First-principles data

LDA predicts that a 2D sheet of ZrSn2Se6 has an ionization potential of 5.96 eV. GGA-PBE gives a 2D sheet of MoS2 (lattice parameters set to TaS2 values) an ionization potential of 5.65 eV. GGA-PBEsol predicts that a sheet of InS (on the lattice of InSe) has an ionization potential of 6.15 eV. GGA-PBE predicts that a 2D sheet of Sn3Se4S2 (in-plane uniaxial ε = +1%, ⊥ shortest lattice translation) has an ionization potential of 6.27 eV. PBE+D3 gives a 2D sheet of CdI2 (under an in-plane biaxial strain of -0.8%) an ionization potential of 6.25 eV. r²SCAN predicts that a sheet of SnPtS4 has an ionization potential of 6.38 eV. r²SCAN predicts that a sheet of HfZrTe2Se2 (+0.8% biaxial strain in its plane) has an ionization potential of 4.92 eV. PBE+rVV10L gives a 2D sheet of ordered W0.5Mo0.5Te2 (under an in-plane biaxial strain of -1.2%) an ionization potential of 4.78 eV. LDA predicts that a 2D sheet of MoTe2 (under an in-plane biaxial strain of +1%) has an ionization potential of 5.15 eV. GGA-PBEsol predicts that a 2D sheet of ordered GeS0.5Se1.5 (lattice parameters set to Hf2SSe3 values) has an ionization potential of 6.07 eV. r²SCAN gives a 2D sheet of GeSe (under an in-plane biaxial strain of +1%) an ionization potential of 4.38 eV. PBE0@PBE predicts that a 2D sheet of WSeTe (under an in-plane biaxial strain of +2%) (remark: doubtful) has an ionization potential of 5.91 eV. PBE+D3(BJ) predicts that a sheet of Bi2Te3 (+1% biaxial strain in its plane) has an ionization potential of 5.46 eV. rev-vdW-DF2 predicts that a 2D sheet of ordered In0.5Ga0.5Se (under an in-plane biaxial strain of -1.5%) (remark: doubtful) has an ionization potential of 6.21 eV. HSE06@PBE gives a 2D sheet of SnBiSbTe4 (εyy = +3%, other strain components zero, y in-plane and ⊥ shortest lattice vector) an ionization potential of 5.33 eV. r²SCAN predicts that a sheet of GeBi2Se2Te2 (+1% uniaxial strain in its plane, at right angles to a shortest lattice vector) (remark: doubtful) has an ionization potential of 4.57 eV. HSE06@PBE gives a sheet of TlGaS2 (+2% biaxial strain in its plane) (remark: doubtful) an ionization potential of 7.22 eV. GGA-PBEsol gives a 2D sheet of YLuCl6 (under an in-plane biaxial strain of +0.75%) an ionization potential of 8.30 eV. GGA-PBE gives a 2D sheet of ordered InTa0.5Nb0.5P2Br2 (remark: doubtful) an ionization potential of 5.88 eV. RPBE predicts that a 2D sheet of GeBi2S2Te2 (under an in-plane biaxial strain of +1.5%) (remark: doubtful) has an ionization potential of 5.29 eV. HSE predicts that a 2D sheet of BiSb3Te6 has an ionization potential of 5.28 eV. PBE+D3(BJ) gives a 2D sheet of CaZnCl4 an ionization potential of 7.97 eV. LDA predicts that a sheet of CdCaCl4 has an ionization potential of 8.30 eV. LDA predicts that a sheet of In2SeS (+4% uniaxial strain in its plane, at right angles to a shortest lattice vector) has an ionization potential of 6.25 eV.